At the harmonic transition-state theory on RPBE//rev-vdW-DF2 level, MeCp–SiCl₂ bond cleavage in adsorbed cyclo[C(CH₃)(SiCl₂)CHCHCHCH] on Si-terminated PtSi(011) (both fragments adsorbed, axes b < a < c) (remark: a much lower path may exist) shows a log10 k_fwd (s⁻¹) at 200 °C of 0.7, a log10 k_fwd (s⁻¹) at 300 °C of 3.1, a log10 k_fwd (s⁻¹) at 400 °C of 4.8 and a log10(k_rev/s⁻¹) at 300 °C, per site at unit coverages of 2.1.

At the harmonic transition-state theory on r²SCAN+rVV10//rev-vdW-DF2 level, the surface reaction CCCC_ads → CCC_ads + C_ads over Ru(0001) (remark: the same calculation in rev-vdW-DF2 missed its lab check on barriers) shows a log10 k_fwd (s⁻¹) at 200 °C of 1.8, a log10 k_fwd (s⁻¹) at 300 °C of 3.6, a log10 k_fwd (s⁻¹) at 400 °C of 5.0 and a log10(k_rev/s⁻¹) at 300 °C, per site at unit coverages of -3.3.

According to harmonic transition-state theory on r²SCAN+rVV10//rev-vdW-DF2, the elementary step SiClN(C(CH₃)(NCH₃))(CH₃)* → SiCl* + Me-amd* on CoSi(100) with mixed Co/Si termination (Me-amd: N,N'-dimethylacetamidinate) (remark: the same calculation in rev-vdW-DF2 missed its lab check on barriers; the slab's lower magnetic state isn't used) has a log10 k_fwd (s⁻¹) at 200 °C of 12.3, a log10 k_fwd (s⁻¹) at 300 °C of 12.4, a log10 k_fwd (s⁻¹) at 400 °C of 12.4 and a log10(k_rev/s⁻¹) at 300 °C, per site at unit coverages of 9.3.

According to harmonic transition-state theory on rev-vdW-DF2, the reaction Al(C2H5)Br2* → Al(C2H5)Br* + Br* on Al-terminated Al3Ti(110) (remark: this method missed its lab check on barriers) has a log10 k_fwd (s⁻¹) at 200 °C of 11.5, a log10 k_fwd (s⁻¹) at 300 °C of 11.7, a log10 k_fwd (s⁻¹) at 400 °C of 11.8, a log10(k_rev/s⁻¹) at 300 °C, per site at unit coverages of 12.2 and a log10 of the reaction probability per gas-surface collision at 300 °C of 0.0.

According to harmonic transition-state theory on optB88-vdW//rev-vdW-DF2, CH₂CH* dissociation to CH₂C* + H* on Ni-terminated δ-Ni₂Si(100) (cell axes ordered b < a < c) (remark: the same calculation in rev-vdW-DF2 missed its lab check on barriers) has a log10 k_fwd (s⁻¹) at 200 °C of 4.1, a log10 k_fwd (s⁻¹) at 300 °C of 5.8, a log10 k_fwd (s⁻¹) at 400 °C of 6.9 and a log10(k_rev/s⁻¹) at 300 °C, per site at unit coverages of 8.1.

At the harmonic transition-state theory on rev-vdW-DF2 level, SiF₂* → SiF* + F* on the Si-terminated TaSi₂(101̄2) surface (remark: this method missed its lab check on barriers; the surface itself rearranges) shows a log10 k_fwd (s⁻¹) at 200 °C of 7.3, a log10 k_fwd (s⁻¹) at 300 °C of 8.1, a log10 k_fwd (s⁻¹) at 400 °C of 8.7, a log10(k_rev/s⁻¹) at 300 °C, per site at unit coverages of 7.4 and a log10 of the reaction probability per gas-surface collision at 300 °C of 0.0.

According to harmonic transition-state theory on rev-vdW-DF2, the reaction H2O* + O* → 2 OH* on Si-terminated Mo5Si3(110) (remark: this method missed its lab check on barriers) has a log10 of the site-normalized forward rate constant in s⁻¹ at unit coverages, 200 °C of 8.4, a log10 of the site-normalized forward rate constant in s⁻¹ at unit coverages, 300 °C of 9.0, a log10 of the site-normalized forward rate constant in s⁻¹ at unit coverages, 400 °C of 9.4 and a log10(k_rev/s⁻¹) at 300 °C, per site at unit coverages of 6.8.

According to harmonic transition-state theory on r²SCAN+rVV10//rev-vdW-DF2, the reaction cyclo[C(O)CCHCH2CCHCHCH2]* → cyclo[C(O)CCHCHCCHCHCH2]* + H* on Rh(211) (remark: the same calculation in rev-vdW-DF2 missed its lab check on barriers; the slab's lower magnetic state isn't used) has a log10 k_fwd (s⁻¹) at 200 °C of 8.3, a log10 k_fwd (s⁻¹) at 300 °C of 9.1, a log10 k_fwd (s⁻¹) at 400 °C of 9.6 and a log10(k_rev/s⁻¹) at 300 °C, per site at unit coverages of 4.3.

According to harmonic transition-state theory on optB88-vdW//rev-vdW-DF2, the surface reaction CHC_ads → CH_ads + C_ads over Mo(110) (remark: the same calculation in rev-vdW-DF2 missed its lab check on barriers) has a log10 k_fwd (s⁻¹) at 200 °C of -0.2, a log10 k_fwd (s⁻¹) at 300 °C of 2.2, a log10 k_fwd (s⁻¹) at 400 °C of 3.9 and a log10(k_rev/s⁻¹) at 300 °C, per site at unit coverages of 1.6.

According to harmonic transition-state theory on rev-vdW-DF2, the loss of the CH₃CH(CH₂)CH₃ ligand from adsorbed Al(CH₃CH(CH₂)CH₃)(Cp) to form surface-bound Al(Cp) and CH₃CH(CH₂)CH₃ species on Al/Ir-terminated IrAl(110) (remark: this method missed its lab check on barriers; no saddle, as the path falls straight to the products) has a log10 k_fwd (s⁻¹) at 200 °C of 0.3, a log10 k_fwd (s⁻¹) at 300 °C of 2.7, a log10 k_fwd (s⁻¹) at 400 °C of 4.3 and a log10(k_rev/s⁻¹) at 300 °C, per site at unit coverages of 4.0.

At the harmonic transition-state theory on RPBE//rev-vdW-DF2 level, CH₂OH* → CH₂* + OH* on Si-terminated CoSi₂(111) shows a log10 k_fwd (s⁻¹) at 200 °C of 7.6, a log10 k_fwd (s⁻¹) at 300 °C of 8.4, a log10 k_fwd (s⁻¹) at 400 °C of 9.0 and a log10(k_rev/s⁻¹) at 300 °C, per site at unit coverages of -0.5.

According to harmonic transition-state theory on optB88-vdW//rev-vdW-DF2, the reaction Ti(N(CH3)2)4* → Ti(N(CH3)2)3* + N(CH3)2* on Si-terminated C54-TiSi2(111) precovered with 8.8 Si per nm² (1.82 nm² cell) (remark: the same calculation in rev-vdW-DF2 missed its lab check on clean surfaces' barriers; the barrier may be far too high, as the path may not begin at the reactant's lowest pose; the search may have missed a lower arrangement of the layer; DFT didn't follow the whole path) has a log10 k_fwd (s⁻¹) at 200 °C of 6.0, a log10 k_fwd (s⁻¹) at 300 °C of 7.3, a log10 k_fwd (s⁻¹) at 400 °C of 8.3 and a log10 of the reaction probability per gas-surface collision at 300 °C of 0.0.

According to harmonic transition-state theory on RPBE//rev-vdW-DF2, CCH₂CHCCCH₂CHC* → CCHCH₂CCCHCHC* + H* on Ir(111) has a log10 k_fwd (s⁻¹) at 200 °C of 4.9, a log10 k_fwd (s⁻¹) at 300 °C of 6.4, a log10 k_fwd (s⁻¹) at 400 °C of 7.5 and a log10(k_rev/s⁻¹) at 300 °C, per site at unit coverages of 2.7.

According to harmonic transition-state theory on rev-vdW-DF2, SiCl₂F* → SiClF* + Cl* on the Si-terminated NiSi₂(111) surface (remark: this method missed its lab check on barriers) has a log10 k_fwd (s⁻¹) at 200 °C of 4.1, a log10 k_fwd (s⁻¹) at 300 °C of 5.5, a log10 k_fwd (s⁻¹) at 400 °C of 6.6 and a log10(k_rev/s⁻¹) at 300 °C, per site at unit coverages of 6.2.

According to harmonic transition-state theory on RPBE//rev-vdW-DF2, the elementary step CH₃C(CH)NC* → CH₃CCH* + CN* on NiSi(111) with mixed Ni/Si termination (remark: the surface itself rearranges) has a log10 k_fwd (s⁻¹) at 200 °C of 6.6, a log10 k_fwd (s⁻¹) at 300 °C of 7.8 and a log10 k_fwd (s⁻¹) at 400 °C of 8.7.

At the harmonic transition-state theory on optB88-vdW//rev-vdW-DF2 level, the CH₃N(CH₂)CHO* fragmentation step giving CH₃NCHO* + CH₂* on an Cu(111) slab (remark: the same calculation in rev-vdW-DF2 missed its lab check on barriers) shows a log10 k_fwd (s⁻¹) at 200 °C of 0.5, a log10 k_fwd (s⁻¹) at 300 °C of 2.7, a log10 k_fwd (s⁻¹) at 400 °C of 4.2 and a log10(k_rev/s⁻¹) at 300 °C, per site at unit coverages of 4.7.